{"compound": "ZnNi₂Au", "space_group": "I-4m2", "method": "optB86b-vdW", "formation energy [eV per atom]": -0.11}
{"compound": "SnPtGe", "space_group": "F-43m", "method": "DFT (LDA)", "formation energy [eV per atom]": -0.38}
{"compound": "BiLaO₂S", "space_group": "P2₁/m", "method": "DFT (r2SCAN)", "formation energy [eV per atom]": -2.22}
{"compound": "Mo3Pb", "space_group": "Pm-3n", "method": "PET-OMat-S (machine-learned potential)", "formation energy [eV per atom]": 0.46}
{"compound": "CaRu2O6", "space_group": "P-31m", "method": "DFT (r2SCAN)", "formation energy [eV per atom]": -1.56}
{"compound": "La₄P₃Se", "space_group": "I4/mmm", "method": "DFT (PBEsol)", "formation energy [eV per atom]": -1.73}
{"compound": "PtZrS₄", "space_group": "Cm", "method": "optB86b-vdW", "formation energy [eV per atom]": -0.87}
{"compound": "Al₄InP₄Sb", "space_group": "R3m", "method": "optB86b-vdW", "remark": "doubtful: it includes the strain energy of another functional's geometry", "formation energy [eV per atom]": -0.41}
{"compound": "ZnLu₂BaSe₅", "space_group": "I4/mcm", "method": "DFT (r2SCAN)", "formation energy [eV per atom]": -1.78}
{"compound": "TaW3Rh2", "space_group": "Cmmm", "method": "rVV10", "remark": "doubtful: it includes the strain energy of another functional's geometry", "formation energy [eV per atom]": -0.07}
{"compound": "AlMgIrTi", "space_group": "F-43m", "method": "PET-OMat-S (machine-learned potential)", "formation energy [eV per atom]": -0.65}
{"compound": "LuSeO₃F", "space_group": "P2₁/m", "method": "DFT (r2SCAN)", "formation energy [eV per atom]": -2.54}
{"compound": "HfIrCuAl", "space_group": "F-43m", "method": "r²SCAN+SOC", "formation energy [eV per atom]": -0.71}
{"compound": "Cd₂Ag₄Si₂SeS₇", "space_group": "Pm", "method": "MS-PBEl", "remark": "doubtful: it includes the strain energy of another functional's geometry", "formation energy [eV per atom]": -0.39}
{"compound": "MgGeO₃ ilmenite", "method": "AM05", "formation energy [eV per atom]": -2.19, "observed": "MgGeO3 (phase not stated): formation enthalpy = -1208.3 kJ/mol, or -2.5046 eV/atom (298 K)"}
{"compound": "Al₄Te₃S", "space_group": "Cm", "method": "PET-MAD-S 1.6+D3(BJ) (machine-learned potential)", "formation energy [eV per atom]": -0.55}